ordered Mg0.25Cd0.25Zn0.5Te (space group Pm) / PBEsol / lowest optical phonon at the zone centre (negative if imaginary): 29.10 cm⁻¹